Simulation summary

Q: What does r2SCAN give for one O atom captured by the Ta monovacancy in TaB2 (P6/mmm, #191) (O coordinated by 2 B) (remark: not checked against measurements; the real crystal is probably full of vacancies, unlike this ideal one)?
A: The binding energy of interstitial oxygen to the vacancy excluding ZPE (positive for attraction) is 0.92 eV and the ZPE-corrected binding energy of interstitial oxygen to the vacancy (positive for attraction) is 0.93 eV.